With r2SCAN+rVV10, we obtain for the etch step CHF3(g) → CF2 (near the surface, with no covalent bond to it) + F (on 1 Hf) + H (on 1 O) (CHF3 breaking its C-F bond) on bare m-HfO$_2$(-111) surface (1.31 nm² supercell) a Bader charge of the reacting Hf atom in the activated complex of 2.77 e, a Bader charge of the reacting O atom in the activated complex of -1.30 e, a Bader charge of the reacting C atom in the activated complex of 1.40 e and a Bader charge of the reacting F atom in the activated complex of -0.67 e.